Ag3Cd2BiO6 (C2/m) / LAK (remark: doubtful: it includes the strain energy of another functional's geometry) / formation energy: -0.94 eV per atom